| Compound | Case | Method | Smallest distance between an oxygen atom and any ruthenium atom [Å] | Bader charge of the O solute [e] | Voronoi atomic volume at the oxygen solute [Å3] |
|---|---|---|---|---|---|
| O atom in an interstitial site of the asymmetric 64° (8 -9 1 12)/(3 2 -5 -18) GB in hcp Ru | site ranked 3 of 159 from the most stable by a learned potential, 0.8 solute atoms per nm² | r2SCAN | 1.96 | -0.99 | 12.1 |